- rearranged configuration of clean monoclinic ZrO2(001) after Br-for-O substitution (5.6 O nm⁻², 2 Br per O), simulation cell with a 1.07 nm² cross-section parallel to the surface: r2SCAN+rVV10 (remark: a rebuilt layer, which a real surface needn't reach; from a provisional projection) mean ICOHP per Br–Zr bond, added Br with 2 Zr neighbours -2.88 eV, mean ICOBI per Br–Zr bond, added Br with 2 Zr neighbors 0.53